* BaPdSSe (P2$_{1}$/m): GW (G₀W₀@r2SCAN) calculated band gap 0.91 eV
* Ir$_{2}$Mo, (001) thin film, about 11 Å thick ({0001} on the underlying hexagonal axes), with Co for the outermost Ir: HSE06 hybrid DFT calculated band gap 0.00 eV
* Br$_{6}$Ca$_{2}$Pb (P$\bar{3}$1m): SG4 calculated band gap 3.55 eV
* (100)-oriented RhScSi$_{3}$ surface (Cmmm), 3.9 Å film: HSE12s calculated band gap 0.00 eV
* (110)-oriented AlCuNiZn surface (P4mm), 4.1 Å film: HISS calculated band gap 0.00 eV
* (100)-oriented ClSbSr$_{4}$Te$_{2}$ surface (I4/mmm), 9.8 Å film: PBEsol+D3(BJ) calculated band gap 1.37 eV
* GaPt$_{2}$Sc$_{2}$ (Immm): r2SCAN meta-GGA calculated band gap 0.00 eV
* AgFr$_{3}$K$_{2}$PSb (R3m): CAM-B3LYP calculated band gap 3.62 eV